{"compound": "elementary step SiCl3F* → SiCl2F* + Cl* over the silicon-terminated (021) facet of C49-phase TiSi2 (axis convention a < c < b)", "method": "rev-vdW-DF2", "remark": "the saddle is mainly another motion than the bond's breaking", "TS Si···Cl distance (bond cleavage) [Å]": 2.08, "absolute value of the transition-state imaginary frequency, frozen slab [1/cm]": 84, "net QTAIM charge on the adsorbate in the transition state [e]": -0.32, "ZPE correction to the forward barrier [eV]": -0.03}